Computed values

Crystal	Case	Method	Remark	Result
ZrCp(NMe2)3 adsorbed on 4H-SiC(0001), with one OH on each top Si atom	molecular adsorbate, areal density 1.02 nm⁻²	r2SCAN+rVV10	an idealized termination	closest nonbonded contact between adsorbate N and surface H 2.41 angstrom; largest change in Zr-C bond length on adsorption -0.048 angstrom; largest change in Zr-N bond length on adsorption 0.036 angstrom; largest change in C-N bond length on adsorption 0.010 angstrom
N2 on Si(111) terminated by one H atom per surface Si atom	molecular adsorbate, areal density 0.87 nm⁻²	r2SCAN+rVV10	-	closest nonbonded contact between adsorbate N and surface H 3.03 angstrom; largest change in N-N bond length on adsorption 0.001 angstrom